| compound | space group | system | functional | remark | result |
|---|---|---|---|---|---|
| tetragonal (P42/nmc) HfO2 with Ca on 6.25% of the cation sites and compensating vacancies on 3.12% of the O sites | - | clamped to the polar phase's (001) plane at +2% biaxial strain, in its own lowest orientation, one quasi-random Hf30Ca2O62 cell | LDA | the same calculation in r2SCAN+rVV10 missed its lab check; the tetragonal cell is distorted, and is tetragonal only on average | mean static permittivity (at fixed strain) 30.1; static permittivity normal to the film (at fixed strain, with its fourfold axis in the film's plane) 36.3; lowest principal static permittivity (at fixed strain) 23.1; middle principal static permittivity (at fixed strain) 29.1; highest principal static permittivity (at fixed strain) 38.1 |
| bare Co(0001) | - | C atom (bonded to 3 H and C) of intact adsorbed EtSH, coverage 1.19 per nm² | r2SCAN+rVV10 | at best metastable, as a reacted form is lower | bond length C-H 1.09 Å; bond length C-C 1.51 Å; height above the adsorbate-free surface's top heavy atom 3.8 Å |
| clean (110) facet of W | - | reaction [C2H5O]* + HfCl4 → Cl* + [C2H5O]HfCl3 at a full inhibitor layer of ethanol (bound by EtOH → C2H5O* + ½ H2; 6.7 per nm²), 1.48 nm² periodic slab model | optB88-vdW//r2SCAN+rVV10 | not checked against measurements; the separated products may be too high | reaction energy (from the separated reactants to the separated products) -0.49 eV |
| an isolated pair of neutral Ni and Re atoms | - | lowest electronic state found, spin-unrestricted | scalar-relativistic MP2 | less sure, as one determinant describes the pair poorly; unlike r2SCAN's | net number of unpaired spins (2 Å apart) 3 |
| a-HfO2 slab with 6.7 surface OH per nm² | - | tetrakis(tert-butoxo)hafnium adsorbed on a full inhibitor layer of butylphosphonic acid (bound by BuPO3H2 + OH* → PC4H10O3* + H2O; 3.3 per nm²), less one molecule per cell,, 1.19 nm² periodic slab model | ωB97M-V//r2SCAN+rVV10 | not checked against measurements; crowded by its periodic images; one patch of a glass that a learned potential made | molecular adsorption energy (negative if bound) -1.49 eV |
| monoclinic ZrO2 | P21/c | C on O's site next to N on O's site, in its lowest form at each charge | DD-r2SCAN | not checked against measurements | relaxation volume (charge +2, Fermi level at the valence band top) 1.1 Å³; relaxation volume (charge +2, Fermi level at the conduction band bottom) 1.7 Å³ |
| reaction Al(C2H5)2* + TiCpCl3* → Al(C2H5)2Cl* + TiCpCl2* on Al-terminated Al3Ti(110) | - | - | harmonic transition-state theory on r2SCAN+rVV10//rev-vdW-DF2 | the same calculation in rev-vdW-DF2 missed its lab check on barriers; may include the slab's own magnetism; a lower minimum lies just before the saddle | log10 of the forward rate constant in s⁻¹ (200 °C, per site at unit coverages) 11.1; log10 of the forward rate constant in s⁻¹ (300 °C, per site at unit coverages) 11.0; log10 of the forward rate constant in s⁻¹ (400 °C, per site at unit coverages) 11.0 |
| amorphous In-Ga-Zn oxide (In:Ga:Zn = 2:2:1) | - | 28 In atoms, defect-free, quenched sample 2 | r2SCAN | not checked against measurements; a learned potential made the glass | mean initial-state In 1s binding-energy shift (of the 14 bonded to 5 O, relative to the mean of all) 0.12 eV; mean initial-state In 1s binding-energy shift (of the 11 bonded to 6 O, relative to the mean of all) -0.16 eV |